PBEsol run on orthorhombic NiGe finished: electronic DOS in a window of about ±0.4 eV centered on the Fermi energy = 0.312 states/eV per atom
PBEsol run on Zn2MnN3 (Cmc21) (remark: not the ground state) finished: electronic DOS in a window of about ±0.4 eV centered on the Fermi energy = 0.337 states/eV per atom, spin polarization near the Fermi level = -20.84 %, highest spin magnetic moment among all atomic sites = 1.381 μ_B